- C15 CaPd2 (space group Fd-3m, #227), 4 GPa: MACE-MPA-0 (machine-learned potential) V/N 18.6 A^3/atom
- cubic CuPtNiGa (space group F-43m, #216): PBE V/N 13.2 A^3/atom